Calculated properties

Q: What does HSE give for Sc2V3O8 [P-1]?
A: The calculated energy band gap is 2.0 eV.

Task: estimate the r²SCAN result for Mg2InN [P6_3/mmc].
Answer: magnesium electric field gradient (Vzz) 1.45 ×10²¹ V/m², η of the EFG at Mg 0.00, magnitude of CQ(Mg) 7.00 MHz, highest Mg NQR frequency 2.10 MHz, indium electric field gradient (Vzz) -8.18 ×10²¹ V/m² and η of the EFG at In 0.00

Task: estimate the r²SCAN result for GaAsO4 [I-4].
Answer: As–O nearest-neighbor distance 1.68 Å and Ga–O nearest-neighbor distance 1.83 Å

Task: estimate the r²SCAN result for ordered MnAs0.5P0.5 [P-6m2].
Answer: avg. Bader charge (Mn) 0.91 e, avg. Bader charge (As) -0.79 e and avg. Bader charge (P) -1.02 e